Q: What does HSE06 hybrid DFT give for Al$_{8}$W in No. 139 (+2% biaxial strain in the (001) plane)?
A: The electronic DOS in a window of about ±0.2 eV centered on the Fermi energy is 0.406 states/eV per atom, the strain-induced change in total energy is 6.152 meV atom⁻¹ and the average in-plane stress (tensile positive) is 2.744 GPa.

Q: What does WC give for CuRuSr$_{2}$Zn$_{6}$ in No. 12 (+1% biaxial strain in the (001) plane)?
A: The electronic DOS in a window of about ±0.2 eV centered on the Fermi energy is 0.457 states/eV per atom.

Q: What does HSE06 hybrid DFT give for GaHgTe$_{2}$ in No. 140?
A: The electronic DOS in a window of about ±0.2 eV centered on the Fermi energy is 0.319 states/eV per atom.

Q: What does MVS give for Ir3CuAl4 in P2/m?
A: The electronic DOS in a window of about ±0.2 eV centered on the Fermi energy is 0.293 states/eV per atom.

Task: estimate the r2SCAN meta-GGA result for C$_{4}$SiTa$_{2}$W in No. 156 (+2.25% biaxial strain in the (0001) plane, other dimensions held).
Answer: electronic DOS in a window of about ±0.2 eV centered on the Fermi energy 0.485 states/eV per atom, strain-induced change in total energy 18.60 meV atom⁻¹ and average in-plane stress (tensile positive) 9.778 GPa

Q: What does r2SCAN meta-GGA give for Pt$_{3}$RuSi$_{4}$Zr$_{2}$ in No. 115 (at 20 GPa)?
A: The electronic DOS in a window of about ±0.2 eV centered on the Fermi energy is 0.316 states/eV per atom.

Task: estimate the HSEsol result for HfIr$_{7}$ in No. 225.
Answer: electronic DOS in a window of about ±0.2 eV centered on the Fermi energy 0.417 states/eV per atom

Task: estimate the DFT (PBEsol) result for FeGe$_{2}$MnZr in No. 119 (at 3 GPa).
Answer: electronic DOS in a window of about ±0.2 eV centered on the Fermi energy 0.646 states/eV per atom, spin polarisation near the Fermi level -31.98 % and largest on-site spin moment 2.215 Bohr magnetons